Simulation summary

compound	symmetry	system	method	calculated band gap [eV]
BeCd4S5	I-4	-	N12-SX	2.74
LaYIrGa	-	(010) film, about 10 Å thick (on the ordered crystal's own axes), with In for the outermost Ga	HISS+SOC	0.00
TiV2Se6	C2/m	-	PBEsol+DMFT	0.00
Pd7CuP2	I4/mmm	(100) facet, 3.9 Å film	HSE06 hybrid DFT	0.00
TiPtPdAu	I-4m2	-	HSE06 hybrid DFT	0.00
V8Sn	I4/mmm	(101) facet, 11.5 Å film	r2SCAN meta-GGA	0.00
CoIn6	P4/mmm	-	PBEsol+DMFT	0.00
CsKS	P4/nmm	(100) facet, 10.1 Å film	HSE06 hybrid DFT	2.46
Nb2Au3	I4/mmm	(110) surface, 6.1 Å film	HSE06 hybrid DFT	0.00
HfZrTa2Si2	-	(100) film, about 8 Å thick	HSE06 hybrid DFT	0.00
ordered Mo0.5W0.5Pt	C2/m	-	vdW-DF2	0.00
CaMgAu2	R-3m	(11-20) facet, 9.3 Å film	PBEsol+D3(BJ)	0.00